Simulation summary

DFT (PBEsol) gives rhombohedral ordered MgS<sub>0.6</sub>Se<sub>0.4</sub> (#160) a crystallographic density D<sub>x</sub> of 2.607 g cm⁻³, an average nearest-neighbor distance of 2.475 Å, an a-axis length of 4.081 Å, a c lattice constant of 49.77 Å and an average nearest-neighbor distance at the 4-coordinate Mg site of 2.496 Å. r2SCAN+rVV10 predicts that BN (Fmm2) (-3% uniaxial strain along [010], other dimensions held) has a CBM effective mass of 0.44 m_e. DFT (PBE) gives HfTi3O8 (Immm) (+2.4% biaxial strain in the (001) plane) a cell volume per atom of 11.6 A^3/atom. mBJ gives tetragonal Ta<sub>3</sub>VO<sub>10</sub> (#81) a computed band gap of 2.87 eV. DFT (PBEsol) predicts that hexagonal PtNiSi (#194) (under 5 GPa pressure) has a volume change of -1.968 %. DFT (PBEsol) predicts that rhombohedral CuRh<sub>2</sub>N<sub>2</sub>Cl<sub>2</sub> (#160) has a cell volume per atom of 13.7 A^3/atom. DFT (PBEsol) predicts that a sheet of CoCrS<sub>2</sub>Br<sub>2</sub> (biaxial in-plane strain ε = +1.6%) has a total magnetic moment per atom of 0.50 Bohr magnetons per atom. PBE+D3(BJ) gives monoclinic HfSnS<sub>2</sub>Se<sub>2</sub> (#6) a cell volume per atom of 23.9 A^3/atom. DFT (PBEsol) gives TiTaNbN3 (P3m1) a cell volume per atom of 10.1 A^3/atom. PET-MAD-S 1.6 (machine-learned potential) predicts that tetragonal Hf<sub>4</sub>Zr<sub>3</sub>C<sub>3</sub>N<sub>4</sub> (#107) (uniaxial [100] strain of -2%) has a cell volume per atom of 12.1 A^3/atom. DFT (PBE) predicts that orthorhombic ordered Ta<sub>0.25</sub>Nb<sub>0.75</sub>Bi (#25) (under 1.5 GPa pressure) has an a-axis length of 3.837 Å, a unit-cell parameter b of 3.845 Å, a c lattice constant of 12.45 Å, a crystallographic density D<sub>x</sub> of 11.72 g cm⁻³ and an average nearest-neighbor distance of 2.876 Å. DFT (PBE) predicts that trigonal Pb<sub>6</sub>S<sub>5</sub>Se (#164) (+2.4% equibiaxial strain in (0001)) has an a-axis length of 4.372 Å, a c lattice constant of 20.42 Å, a crystallographic density D<sub>x</sub> of 7.283 g cm⁻³, an average nearest-neighbor distance of 3.037 Å, a shortest bond length from S to its first coordination sphere of 3.029 Å and a largest S–ligand distance in the first coordination shell of 3.033 Å.